Formula, Space group, Case, Theory, Remark, Smallest-magnitude principal value of the ¹⁰⁷Ag hyperfine tensor [MHz], Principal ¹⁰⁷Ag hyperfine coupling constant of intermediate magnitude [MHz], ¹⁰⁷Ag A-tensor principal component (largest in magnitude) [MHz], Core-polarization contribution to the ¹⁰⁷Ag Fermi-contact hyperfine term [MHz]
rutile TiO2, "P42/mnm, no. 136", "Ag substituting for Ti, charge -2, spin 1/2, about C2h symmetry, nucleus: Ag with 6 O at 2.10 to 2.30 Å, part of the defect and with the most spin", HSE06, "transition-metal guests' couplings missed their lab check; the orbital term is left out, and may be large", 18.9, 91.7, 148, 21.6